{"compound": "Zr-doped wurtzite GaN with Zr on 6.25% of cation sites and charge-compensating vacancies on 2.08% of cation sites", "system": "zero stress, one Ga₄₄Zr₃N₄₈ SQS supercell, coherent switching path through the planar layered-hexagonal structure", "method": "r²SCAN+rVV10", "remark": "not checked against measurements", "ferroelectric switching barrier [meV per formula unit]": 380.7, "ΔE(reversed − initial), same dopant site occupancy [meV per formula unit]": 2.0, "Psp (half the switching charge along c) [μC cm⁻²]": 127.9}
{"compound": "non-crystalline InGaZnO₄ formed by cooling at 270 kelvin per picosecond", "system": "O atom (bonded to 2 In and 1 Ga; 3.90 Å from the defect) at an O vacancy holding one H (charge +1; as H on metal; the missing O was bonded to 1 In and 2 Zn; nearest metals Zn at 1.8 Å, In at 2.2 Å, Zn at 2.3 Å, In at 2.8 Å and Ga at 3.1 Å)", "method": "r²SCAN", "remark": "not checked against measurements; a learned potential made the glass; includes a lasting rearrangement of the glass; without the cell's charged background, about 0.2 eV higher per unit of positive charge; with the core hole its sign may differ", "O 1s XPS binding energy shift (initial-state approximation) referenced to the mean of all O sites in the defect-free film [eV]": 0.05, "initial-state chemical shift of the O 1s XPS binding energy from the same atom's defect-free value [eV]": 0.02}
{"compound": "one Sb atom on free-standing pristine monolayer 1H-WSe2", "method": "r²SCAN+rVV10", "remark": "this method missed its lab check", "depth of the deepest binding site below the free-atom energy (positive if bound) [eV]": 0.25, "ΔETS for atom permeation, referenced to the gas-phase atom [eV]": 5.26, "energy relative to bulk Sb at its deepest site [eV]": 2.54, "transition-state energy for passing through the sheet, relative to bulk Sb [eV]": 8.05}
{"compound": "Si vacancy close to the SiO₂/strained Si₀.₇₅Ge₀.₂₅(001) interface (in-plane lattice constant of Si)", "system": "8.9 Å into the Si0.75Ge0.25 from interface 2, at a site bonded to 1 Ge + 3 Si, Fermi level at the VBM of Si0.75Ge0.25, against Si", "method": "r²SCAN", "remark": "one site in one model; not converged with the cell's size; not checked against measurements", "formation energy for a defect charge of +1 [eV]": 3.81}
{"compound": "gas-phase dissociative ionization e⁻ + SrCp → Sr⁺ + Cp + 2 e⁻", "method": "ωB97M-V//ωB97X-D3(BJ)", "remark": "not checked against measurements", "thermodynamic threshold energy at 0 K [eV]": 8.63}
{"compound": "gaseous ScOF", "system": "name: fluorooxoscandium", "method": "binary-encounter-Bethe (BEB) theory on Hartree-Fock orbitals with an ωB97M-V threshold", "remark": "not checked against measurements; Hartree-Fock's electronic state may differ from DFT's", "electron-impact ionization rate constant (Maxwellian EEDF, Te = 2 eV) [m³/s]": 2e-16, "electron-impact ionization rate constant (Maxwellian EEDF, Te = 3 eV) [m³/s]": 1.5e-15, "electron-impact ionization rate constant (Maxwellian EEDF, Te = 5 eV) [m³/s]": 9.2e-15, "electron-impact ionization rate constant (Maxwellian EEDF, Te = 10 eV) [m³/s]": 4.5e-14}
{"compound": "non-crystalline In₂O₃", "system": "In atom (bonded to 5 O; to 6 O without the defect; 2.59 Å from the defect) at an O vacancy (charge +2; the missing O was bonded to 4 In; nearest metals In at 2.3 Å, In at 2.5 Å, In at 2.5 Å, In at 2.6 Å and In at 3.1 Å)", "method": "HSE06 on r²SCAN geometries", "remark": "such values missed their lab check, which had only other elements; a learned potential made the glass", "C_Q(¹¹⁵In) [MHz]": 163}
{"compound": "polar orthorhombic (Pca21) Hf0.5Zr0.5O2 with N on 3.12% of the anion sites and compensating vacancies on 1.56% of the O sites", "system": "stress-free, one quasi-random Hf16Zr16O61N2 cell", "method": "PBEsol", "remark": "not checked against measurements", "mean electronic dielectric constant": 5.41}
{"compound": "rutile-structured TiO₂ with Ti-site Ge substitution (3 in 8 f.u.)", "system": "one quasi-random cell, stress-free, space group C2/m, the ideal rutile cell's axes a ≤ b, single domain at 0 K and fixed strain", "method": "r²SCAN+rVV10 with PBEsol's Born charges and ε∞", "remark": "this method missed its lab check; undoped rutile TiO2 comes out much too soft", "smallest principal value of the zero-frequency dielectric tensor": 43.1, "intermediate principal component of the diagonalized static dielectric tensor": 44.2, "static relative permittivity εr (maximum principal value)": 69.8}
{"compound": "SiCl₂(a) → SiCl(a) + Cl(a) on the W(110) facet", "method": "harmonic transition-state theory on optB88-vdW//rev-vdW-DF2", "remark": "the same calculation in rev-vdW-DF2 missed its lab check on barriers; further bonds break past the saddle", "log10 of the forward rate constant in s⁻¹ at 200 °C": 12.4, "log10 of the forward rate constant in s⁻¹ at 300 °C": 12.5, "log10 of the forward rate constant in s⁻¹ at 400 °C": 12.5, "base-10 logarithm of the per-site reverse rate constant in s⁻¹ at 300 °C and unit coverages": 1.5, "log10 of the reactive uptake coefficient per gas-surface collision at T = 300 °C": 0.0}
{"compound": "zinc-blende InP", "system": "interstitial ruthenium", "method": "DD-RSH-CAM", "remark": "a lower state may be missing; less sure for a partly filled d or f shell; this method missed its lab check", "(2+/+) charge transition level above the VBM [eV]": 0.39, "(2+/+) charge transition level below the CBM [eV]": 1.06, "(+/0) charge transition level above the VBM [eV]": 1.07, "(+/0) charge transition level below the CBM [eV]": 0.38}
{"compound": "the gas-phase reaction HCl + Si(OH)(OSiH3)3 → H2O + SiCl(OSiH3)3", "system": "second reactant: a molecular model of a lone silanol; surface modeled: silica", "method": "ωB97X-D3(BJ)", "entropy of activation at 298 K with respect to the free reactants (singlet channel, 1 bar standard state) [J/(mol K)]": -184.5, "ZPE contribution to ΔH‡ relative to the separated reactants on the singlet surface [kJ/mol]": 16.8}
{"compound": "Ir", "space_group": "Fm3̄m, no. 225", "system": "ruthenium replacing iridium at the pure edge (1/2)⟨110⟩ dislocation, 1/2⟨110⟩(111) slip system, dislocation line along ⟨112⟩, one defect every 9.4 Å along the dislocation", "method": "PBEsol", "remark": "the same calculation in r2SCAN missed its lab check in other metals", "Eb to the dislocation, positive if attractive [eV]": 0.08}
{"compound": "gas-phase reaction Nb((CH3)3CN)(N(CH3)2)3 → NbH((CH3)3CN)(N(CH3)2)2 + CH3NCH2", "method": "PBE0-D3(BJ)", "remark": "the same calculation in ωB97M-V missed its lab check on main-group barriers; the saddle lies below the separated products", "activation enthalpy at 298 K (one step) [kJ/mol]": 183.0, "Eyring activation entropy at 298 K and 1 bar (single step) [J/(mol K)]": -20}
{"compound": "N₂H₄(ads) → NH₂NH(ads) + H(ads) on acetylacetonate-covered Ru(0001) (2.5 ligands/nm²)", "system": "1.59 nm² cell, acac: acetylacetonate", "method": "rev-vdW-DF2", "remark": "this method missed its lab check on clean surfaces' barriers; the barrier may be too high, as the path starts above the reactants' lowest state", "activation energy (Ea) relative to the adsorbed reactant state [eV]": 1.20, "transition-state energy relative to the separately adsorbed products [eV]": 0.85}
{"compound": "hydroxylated bixbyite Y₂O₃(111) with 3.1 bridging OH/nm²", "system": "reaction O-H* + MoO2Cl2 → O-MoO2Cl* + HCl (first ligand exchange), 1.94 nm² surface cell", "method": "ωB97M-V//r²SCAN+rVV10", "remark": "not checked against measurements", "reactant adsorption energy (negative if bound) [eV]": -2.90, "reaction energy ΔE, separated reactants → separated products [eV]": -1.06, "E(separated products, best site found) − E(separated reactants) [eV]": -1.36, "reaction energy ΔE, separated reactants → adsorbed products (before desorption) [eV]": -1.40, "desorption energy E_des (gaseous product) [eV]": 0.35}
{"compound": "CuAl₂", "space_group": "I4/mcm, no. 140", "system": "substitutional S (S_Al) in the off-centre configuration", "method": "LAK + defect scattering theory", "remark": "not checked against measurements", "Δρ0,avg/c in the dilute limit [μΩ cm per at.%]": 12.2}
{"compound": "β-ZrF4(100)", "system": "ligand transfer F* + HCl → Cl* + HF, which hands Cl to a top Zr atom (originally bonded to 6 F), 1.54 nm² cell", "method": "r²SCAN+rVV10", "change in zero-point energy from the adsorbed state to the transition state [eV]": -0.06, "change in zero-point energy from the separated reactants to the transition state [eV]": 0.02, "ΔZPE of adsorption before reaction [eV]": 0.08, "ZPVE correction to ΔE_rxn (separated products relative to separated reactants) [eV]": 0.05}
{"compound": "gaseous isopropoxodimethylaluminium dimer ([AlMe2(OiPr)]2)", "system": "C atom (bonded to H, O and 2 C; one of 2 alike), isolated molecule", "method": "RPBE ΔSCF on r²SCAN+rVV10 geometries", "remark": "its lab check passed, but lacked some of these elements", "C 1s core-electron binding energy (CEBE) relative to vacuum after calibration to a single measured line [eV]": 292.30, "C 1s CLS relative to C coordinated to 4 H in an isolated CH₄ molecule [eV]": 1.46}
{"compound": "polar orthorhombic (Pca21) ZrO2 with Mo on 6.25% of the cation sites and compensating vacancies on 3.12% of the cation sites", "system": "stress-free, one quasi-random Zr29Mo2O64 cell", "method": "PBEsol", "remark": "not checked against measurements", "bulk modulus (Voigt–Reuss–Hill average) [GPa]": 166, "shear modulus (Voigt–Reuss–Hill average) [GPa]": 90}
{"compound": "the reaction Al(CH3)2F* → Al(CH3)F* + CH3* on Rh(111)", "method": "r²SCAN+rVV10//rev-vdW-DF2", "remark": "the same calculation in rev-vdW-DF2 missed its lab check; the slab's lower magnetic state isn't used", "activation energy (Ea) relative to the adsorbed reactant state [eV]": 0.03, "TS energy vs. gas-phase reactant [eV]": -2.39}
{"compound": "transition state for the protolysis reaction NbF₅ + HN(CH₃)₂ → Nb(N(CH₃)₂)F₄ + HF in the gas phase", "system": "singlet PES", "method": "ωB97X-D3(BJ)", "Nb-F distance (breaking bond) [Å]": 2.46, "Nb-F Mayer bond order (breaking bond)": 0.26, "H-N distance (breaking bond) [Å]": 2.17, "H-N Mayer bond order (breaking bond)": 0.00, "r(Nb–N) for the bond being formed [Å]": 1.99, "Mayer bond order (MBO) of the Nb–N bond being formed": 0.96}
{"compound": "gas-phase dissociation Rh(C4H6)⁺ → Rh + 1,3-C4H6⁺", "system": "ligand: butadiene", "method": "ωB97M-V//ωB97X-D3(BJ)", "remark": "not checked against measurements; a ground state's spin is unsure; an atom's spin-orbit lowering may be too small", "dissociation energy at 0 K [eV]": 4.63}
{"compound": "bare TiN(100) slab", "system": "reaction NMe3 → C3H8N* + H* (by C-H scission, on the surface's metal atoms; NMe3 = trimethylamine), surface cell area 1.16 nm², p = 10 Pa", "method": "transition-state theory on r²SCAN+rVV10", "remark": "this method missed its lab check on sticking probabilities; assumes that the H is carried off", "log10 of the site-normalized net reaction rate in s⁻¹ at 150 °C, with competing channels neglected": -8.7, "log10 of the site-normalized net reaction rate in s⁻¹ at 250 °C, with competing channels neglected": -7.0, "log10 of the site-normalized net reaction rate in s⁻¹ at 350 °C, with competing channels neglected": -5.9, "log10 of the site-normalized net reaction rate in s⁻¹ at 450 °C, with competing channels neglected": -5.0}